Relaxed structures from a DFT study of an ordered monolayer of the phosphonic acid C4H11O3P (R-PO(OH)2 → RPO3H* + H*, R = butyl, H* on a surface anion) on bare monoclinic ZrO2(001)

They can include metastable forms, forms that only their symmetry keeps from distorting, and reference structures, such as a clean host or a free molecule. Many lattices were held, and may come from another functional. Learned potentials proposed many of the starting structures, and made any amorphous part.

A slab (4 C, 11 H, 19 O, 1 P and 8 Zr atoms), relaxed in rev-vdW-DF2 with the first 6 atoms held:
43
Lattice="5.1277 0 0 0 5.2321 0 0 0 36" pbc="T T F"
O 4.068 3.734 1
O 1.314 1.067 1.239
Zr 2.827 5.001 1.897
Zr 0.121 2.426 2.085
O 1.55 3.726 2.686
O 3.697 1.302 2.989
O 3.97 3.985 3.598
O 0.928 1.583 3.994
Zr 2.512 2.827 4.506
Zr 4.819 0.213 4.835
O 1.26 4.184 5.343
O 3.253 1.304 5.776
O 3.651 3.878 6.211
O 0.5 0.993 6.705
Zr 2.123 4.994 7.174
Zr 4.386 2.385 7.515
O 0.88 3.598 8.009
O 2.837 1.314 8.446
O 3.248 3.972 8.873
O 0.065 1.572 9.376
Zr 1.713 2.76 9.83
Zr 4.038 0.159 10.228
O 0.557 4.227 10.698
H 1.513 0.253 10.967
O 2.211 0.985 10.967
O 3.128 3.434 11.464
O 4.537 1.321 12.035
H 0.378 3.959 12.303
P 3.9 2.612 12.561
O 5.032 3.571 13.118
H 1.944 1.813 13.615
C 2.856 2.313 13.99
H 2.081 4.335 14.064
H 3.39 1.585 14.627
C 2.515 3.597 14.759
H 3.443 4.047 15.153
H 0.659 2.799 15.521
H 0.565 0.067 15.785
C 1.531 3.355 15.906
C 1.067 4.667 16.537
H 2.004 2.71 16.669
H 1.92 0.01 16.935
H 0.362 4.498 17.365

A slab (4 C, 11 H, 19 O, 1 P and 8 Zr atoms), relaxed in rev-vdW-DF2 with the first 6 atoms held:
43
Lattice="5.1277 0 0 0 5.2321 0 0 0 36" pbc="T T F"
O 4.068 3.734 1
O 1.314 1.067 1.239
Zr 2.827 5.001 1.897
Zr 0.121 2.426 2.085
O 1.55 3.726 2.686
O 3.697 1.302 2.989
O 3.963 3.983 3.603
O 0.942 1.568 3.968
Zr 2.502 2.831 4.513
Zr 4.818 0.225 4.826
O 1.235 4.169 5.364
O 3.261 1.307 5.782
O 3.632 3.883 6.216
O 0.543 1.069 6.636
Zr 2.108 5.013 7.177
Zr 4.398 2.394 7.513
O 0.806 3.688 8.058
O 2.885 1.308 8.47
O 3.21 3.974 8.845
O 0.275 1.37 9.265
Zr 1.69 2.814 9.829
Zr 4.021 0.238 10.191
O 5.049 3.594 10.763
H 4.335 2.905 10.928
O 3.027 1.835 11.024
O 2.275 4.477 11.298
O 0.205 0.665 11.93
P 1.398 5.092 12.461
H 2.773 1.441 12.575
H 0.466 3.009 13.094
O 2.354 0.827 13.279
C 0.944 3.83 13.651
H 1.881 3.43 14.077
H 4.282 4.88 14.291
C 0.008 4.352 14.751
H 4.095 2.472 14.993
H 0.536 5.097 15.374
C 4.613 3.214 15.631
H 0.337 2.678 16.089
H 2.805 4.248 16.281
C 3.664 3.714 16.721
H 3.272 2.884 17.329
H 4.175 4.417 17.4

A slab (4 C, 11 H, 19 O, 1 P and 8 Zr atoms), relaxed in rev-vdW-DF2 with the first 6 atoms held:
43
Lattice="5.1277 0 0 0 5.2321 0 0 0 36" pbc="T T F"
O 4.068 3.734 1
O 1.314 1.067 1.239
Zr 2.827 5.001 1.897
Zr 0.121 2.426 2.085
O 1.55 3.726 2.686
O 3.697 1.302 2.989
O 3.971 3.986 3.597
O 0.925 1.587 3.997
Zr 2.513 2.828 4.506
Zr 4.819 0.213 4.836
O 1.266 4.192 5.336
O 3.25 1.303 5.779
O 3.653 3.876 6.211
O 0.493 0.983 6.71
Zr 2.127 4.997 7.173
Zr 4.379 2.379 7.516
O 0.892 3.58 7.986
O 2.833 1.311 8.455
O 3.252 3.979 8.875
O 0.066 1.575 9.378
Zr 1.697 2.779 9.822
Zr 4.065 0.143 10.236
O 0.566 4.24 10.655
H 1.518 0.226 10.937
O 2.205 0.978 10.996
O 3.162 3.487 11.468
O 4.591 1.4 12.048
P 3.748 2.565 12.589
H 1.95 1.483 12.815
H 0.272 4.124 13.182
O 2.504 2.023 13.443
C 4.696 3.515 13.776
H 3.221 5.069 14.146
H 0.179 2.79 14.34
C 3.867 4.389 14.723
H 0.319 0.599 15.03
H 3.198 3.753 15.328
C 4.768 5.212 15.646
H 3.305 1.543 16.045
H 0.295 4.529 16.221
C 3.97 0.865 16.603
H 4.633 1.478 17.235
H 3.339 0.256 17.271

A slab (4 C, 11 H, 19 O, 1 P and 8 Zr atoms), relaxed in rev-vdW-DF2 with the first 6 atoms held:
43
Lattice="5.1277 0 0 0 5.2321 0 0 0 36" pbc="T T F"
O 4.068 3.734 1
O 1.314 1.067 1.239
Zr 2.827 5.001 1.897
Zr 0.121 2.426 2.085
O 1.55 3.726 2.686
O 3.697 1.302 2.989
O 3.982 3.991 3.585
O 0.904 1.607 4.031
Zr 2.534 2.813 4.493
Zr 4.818 0.197 4.85
O 1.309 4.222 5.295
O 3.238 1.286 5.781
O 3.685 3.842 6.177
O 0.433 0.883 6.805
Zr 2.137 4.962 7.144
Zr 4.401 2.401 7.534
O 0.979 3.458 7.887
O 2.825 1.287 8.457
O 3.291 3.98 8.809
O 5.087 1.788 9.574
Zr 1.759 2.737 9.843
Zr 3.884 0.242 10.151
O 0.651 4.448 10.442
H 1.22 5.114 10.93
O 2.369 1.213 11.018
O 3.045 3.762 11.402
O 4.476 0.139 12.604
P 3.779 4.021 12.747
H 4.555 1.909 12.888
O 4.846 2.866 12.972
H 1.859 1.994 13.815
H 1.746 4.544 13.821
C 2.645 3.988 14.141
C 2.278 2.586 14.646
H 3.127 4.579 14.941
H 3.191 2.063 14.984
H 0.285 0.76 15.369
H 0.418 3.279 15.493
C 1.272 2.65 15.8
C 0.766 1.272 16.22
H 1.591 0.63 16.571
H 1.739 3.161 16.663
H 0.029 1.344 17.037

A slab (8 C, 22 H, 54 O, 2 P and 24 Zr atoms), relaxed in rev-vdW-DF2 with the first 18 atoms held:
110
Lattice="-10.2553 5.2321 0 -5.1277 -5.2321 0 0 0 36" pbc="T T F"
O -11.315 -1.499 1
O -6.187 -1.498 1
O -11.315 3.734 1
O -14.069 1.067 1.239
O -8.942 1.067 1.239
O -3.814 1.067 1.239
Zr -12.556 -0.231 1.897
Zr -7.429 -0.231 1.897
Zr -2.301 -0.231 1.897
Zr -5.007 -2.806 2.085
Zr -10.134 2.426 2.085
Zr -5.007 2.426 2.085
O -8.705 -1.506 2.686
O -3.577 -1.506 2.686
O -8.705 3.726 2.686
O -6.558 -3.93 2.989
O -11.686 1.302 2.989
O -6.558 1.302 2.989
O -6.281 -1.262 3.598
O -11.399 -1.23 3.568
O -11.403 3.986 3.586
O -4.186 -3.663 3.973
O -9.348 1.626 4.023
O -4.242 1.619 4.075
Zr -7.747 -2.396 4.535
Zr -2.601 -2.412 4.485
Zr -7.722 2.828 4.485
Zr -5.43 -5.017 4.832
Zr -10.561 0.213 4.818
Zr -5.459 0.17 4.868
O -3.841 -1.056 5.325
O -8.928 -0.925 5.285
O -8.982 4.172 5.354
O -7.011 -3.947 5.805
O -12.108 1.317 5.751
O -7.023 1.317 5.792
O -11.683 -1.35 6.13
O -6.599 -1.381 6.21
O -1.443 -1.344 6.19
O -4.581 -4.204 6.65
O -4.759 0.766 6.81
O -9.816 0.919 6.851
Zr -13.167 -0.146 7.1
Zr -8.207 -0.326 7.243
Zr -3.012 -0.268 7.174
Zr -5.893 2.354 7.441
Zr -5.85 -2.872 7.525
Zr -10.889 2.516 7.536
O -9.13 -2.094 7.624
O -4.175 -1.72 8.01
O -9.328 3.791 8.07
O -12.389 1.345 8.443
O -7.392 -4.003 8.538
O -7.449 1.28 8.477
O -12.009 -1.211 8.69
O -6.847 -1.362 8.845
O -1.819 -1.294 8.804
O -4.894 -3.742 9.327
O -5.207 1.769 9.43
O -9.222 -0.594 9.576
O -10.135 1.976 9.57
Zr -8.579 -2.504 9.733
Zr -3.406 -2.441 9.898
Zr -11.079 0.256 9.938
Zr -8.396 3.022 9.897
Zr -6.406 0.223 10.046
Zr -0.918 -0.006 10.106
O -4.369 -0.518 10.387
O -9.498 4.399 10.837
O -12.67 1.23 11.04
O -7.044 -3.591 11.144
O -11.798 -1.463 11.214
O -7.778 1.357 11.19
H -4.034 -0.391 11.302
O -2.11 -1.285 11.402
H -13.335 0.6 11.409
O -6.776 -1.168 11.637
H -8.521 0.805 11.573
O -4.723 -2.755 11.829
O -9.479 -2.423 11.773
P -6.22 -2.56 12.036
O -10.113 0.071 12.023
H -11.99 3.325 12.053
P -10.557 -1.406 12.188
H -13.105 -0.953 13.491
C -6.659 -2.903 13.747
H -7.761 -2.968 13.778
C -11.138 -1.793 13.846
H -11.43 0.962 13.826
H -6.274 2.368 13.812
H -7.001 -0.097 13.896
H -6.263 -3.913 13.952
H -13.866 1.428 14.07
C -12.341 -0.944 14.291
H -10.286 -1.686 14.542
H -5.077 -1.624 14.525
C -11.988 0.501 14.658
C -6.124 -1.883 14.767
C -6.965 -0.606 14.874
C -13.229 1.337 14.965
H -8.01 -0.884 15.11
H -7.681 3.797 15.164
H -12.96 2.357 15.283
H -11.305 0.494 15.528
H -5.401 0.656 15.724
H -6.092 -2.37 15.759
H -13.831 0.885 15.772
C -6.433 0.34 15.95
H -7.052 1.247 16.034
H -6.421 -0.149 16.938

A slab (8 C, 22 H, 54 O, 2 P and 24 Zr atoms), relaxed in rev-vdW-DF2 with the first 18 atoms held:
110
Lattice="-10.2553 5.2321 0 -5.1277 -5.2321 0 0 0 36" pbc="T T F"
O -11.315 -1.499 1
O -6.187 -1.498 1
O -11.315 3.734 1
O -14.069 1.067 1.239
O -8.942 1.067 1.239
O -3.814 1.067 1.239
Zr -12.556 -0.231 1.897
Zr -7.429 -0.231 1.897
Zr -2.301 -0.231 1.897
Zr -5.007 -2.806 2.085
Zr -10.134 2.426 2.085
Zr -5.007 2.426 2.085
O -8.705 -1.506 2.686
O -3.577 -1.506 2.686
O -8.705 3.726 2.686
O -6.558 -3.93 2.989
O -11.686 1.302 2.989
O -6.558 1.302 2.989
O -6.282 -1.26 3.598
O -11.399 -1.23 3.57
O -11.405 3.989 3.586
O -4.19 -3.657 3.976
O -9.351 1.629 4.024
O -4.242 1.62 4.074
Zr -7.749 -2.393 4.534
Zr -2.606 -2.406 4.486
Zr -7.726 2.834 4.486
Zr -5.435 -5.013 4.832
Zr -10.565 0.218 4.82
Zr -5.463 0.176 4.867
O -3.842 -1.047 5.324
O -8.934 -0.926 5.284
O -8.979 4.187 5.343
O -7.017 -3.942 5.81
O -12.112 1.325 5.757
O -7.025 1.321 5.79
O -11.689 -1.344 6.136
O -6.603 -1.375 6.209
O -1.445 -1.339 6.19
O -4.589 -4.204 6.654
O -4.762 0.773 6.812
O -9.821 0.917 6.845
Zr -13.177 -0.145 7.104
Zr -8.21 -0.323 7.239
Zr -3.016 -0.263 7.173
Zr -5.898 2.36 7.443
Zr -5.861 -2.871 7.526
Zr -10.902 2.508 7.533
O -9.139 -2.085 7.633
O -4.181 -1.719 7.999
O -9.32 3.766 8.044
O -12.405 1.343 8.452
O -7.452 1.278 8.469
O -7.405 -4 8.55
O -12.014 -1.21 8.709
O -6.856 -1.36 8.847
O -1.821 -1.292 8.804
O -4.91 -3.732 9.321
O -5.223 1.784 9.44
O -9.233 -0.589 9.592
O -10.143 1.967 9.553
Zr -8.596 -2.492 9.745
Zr -3.418 -2.433 9.888
Zr -8.414 3.026 9.89
Zr -6.414 0.23 10.041
Zr -11.089 0.257 9.952
Zr -0.947 0.013 10.109
O -4.373 -0.508 10.368
O -9.535 4.39 10.804
O -12.649 1.275 11.045
O -7.058 -3.565 11.17
O -7.803 1.358 11.168
O -11.827 -1.447 11.273
H -4.022 -0.372 11.276
O -2.139 -1.245 11.414
H -8.543 0.801 11.548
O -6.762 -1.147 11.645
H -13.272 0.731 11.571
O -4.713 -2.756 11.795
O -9.498 -2.397 11.784
P -6.204 -2.54 12.036
O -10.128 0.101 12.034
H -11.993 3.353 12.038
P -10.568 -1.377 12.223
H -13.519 -0.875 13.078
H -9.932 2.401 13.44
H -7.405 2.045 13.467
H -5.054 -0.444 13.576
C -6.556 -2.834 13.781
H -6.62 -3.928 13.913
H -7.561 -2.422 13.974
C -11.014 -1.706 13.953
H -10.613 3.906 14.118
C -8.43 3.86 14.06
C -7.263 2.875 14.18
C -9.79 3.177 14.211
H -10.209 -2.347 14.349
H -4.524 -2.72 14.507
H -10.952 -0.738 14.48
C -5.33 -0.717 14.61
C -5.494 -2.236 14.718
H -13.443 -0.58 14.824
H -6.301 -0.225 14.803
H -7.27 2.429 15.191
H -9.888 2.689 15.195
H -3.284 -0.64 15.355
H -4.153 0.908 15.48
C -4.266 -0.184 15.568
H -5.761 -2.499 15.757
H -4.519 -0.411 16.616

A slab (8 C, 22 H, 54 O, 2 P and 24 Zr atoms), relaxed in rev-vdW-DF2 with the first 18 atoms held:
110
Lattice="-10.2553 5.2321 0 -5.1277 -5.2321 0 0 0 36" pbc="T T F"
O -11.315 -1.499 1
O -6.187 -1.498 1
O -11.315 3.734 1
O -14.069 1.067 1.239
O -8.942 1.067 1.239
O -3.814 1.067 1.239
Zr -12.556 -0.231 1.897
Zr -7.429 -0.231 1.897
Zr -2.301 -0.231 1.897
Zr -5.007 -2.806 2.085
Zr -10.134 2.426 2.085
Zr -5.007 2.426 2.085
O -8.705 -1.506 2.686
O -3.577 -1.506 2.686
O -8.705 3.726 2.686
O -6.558 -3.93 2.989
O -11.686 1.302 2.989
O -6.558 1.302 2.989
O -11.409 -1.246 3.605
O -6.29 -1.243 3.596
O -11.404 3.983 3.578
O -4.195 -3.655 3.988
O -9.326 1.58 4
O -4.214 1.595 4.004
Zr -7.749 -2.4 4.508
Zr -2.606 -2.41 4.482
Zr -7.734 2.821 4.518
Zr -5.434 -5.023 4.826
Zr -10.548 0.203 4.847
Zr -5.464 0.226 4.836
O -3.873 -1.033 5.295
O -8.988 4.18 5.342
O -8.99 -1.045 5.366
O -7.012 -3.938 5.767
O -12.129 1.293 5.774
O -7.024 1.297 5.803
O -11.717 -1.37 6.225
O -6.612 -1.362 6.201
O -1.476 -1.37 6.156
O -4.632 -4.243 6.692
O -9.744 1.008 6.729
O -4.654 0.992 6.718
Zr -3.035 -0.259 7.108
Zr -13.234 -0.214 7.144
Zr -8.112 -0.228 7.206
Zr -5.897 -2.862 7.504
Zr -11.004 2.397 7.498
Zr -5.82 2.404 7.599
O -4.274 -1.667 7.93
O -9.358 -1.598 8.045
O -9.414 3.676 8.021
O -7.472 -3.953 8.433
O -12.521 1.313 8.437
O -7.43 1.339 8.547
O -1.935 -1.284 8.739
O -6.955 -1.265 8.855
O -12.128 -1.208 8.858
O -5.116 -3.67 9.389
O -10.192 1.643 9.416
O -5.003 1.628 9.451
Zr -8.535 2.837 9.74
Zr -3.475 -2.465 9.777
Zr -8.424 -2.477 9.909
Zr -1.265 0.13 10.08
Zr -6.1 0.094 10.31
Zr -11.401 0.258 10.266
O -4.575 -1.04 10.637
O -9.688 -0.92 10.731
O -9.728 4.328 10.741
H -13.942 0.277 10.891
O -13.25 1.026 10.908
O -7.566 -3.929 11.069
O -1.98 -1.795 11.291
O -8.011 1.368 11.277
H -9.148 -0.495 11.437
O -7.135 3.604 11.432
O -7.277 -1.318 11.483
H -9.901 4.04 11.809
H -6.827 -2 12.018
O -11.016 1.308 12.102
O -5.708 1.449 12.085
P -7.019 2.227 12.18
P -11.537 2.707 12.523
H -4.317 -2.867 12.818
O -10.381 3.611 12.978
H -8.271 -0.24 13.439
H -13.893 0.856 13.453
C -3.799 -3.311 13.689
H -6.608 -3.508 13.876
C -7.512 2.48 13.883
C -12.711 2.627 13.894
H -8.521 2.926 13.86
H -2.621 -1.547 14.168
H -6.814 3.263 14.239
C -8.497 0.173 14.437
H -9.493 0.644 14.359
H -0.74 0.249 14.524
C -6.037 -3.915 14.73
H -6.442 0.797 14.75
H -12.154 2.167 14.732
C -7.454 1.238 14.786
C -4.706 -3.186 14.916
H -4.882 -2.114 15.129
H -9.238 -1.754 15.156
C -8.527 -0.966 15.454
H -6.674 -3.828 15.624
H -7.536 -1.437 15.55
H -4.181 -3.593 15.8
H -7.612 1.576 15.826
H -8.821 -0.603 16.453
